DFT results

* W(CO)6 adsorbed on fluorinated anatase TiO2(101), with 5.2 terminal F and 5.2 bridging F per nm², coverage 0.86 per nm², intact: r²SCAN+rVV10 (remark: the gap nearly closes, so it's sensitive to the cell and method) nearest nonbonded approach of adsorbate O to surface Ti 3.67 Å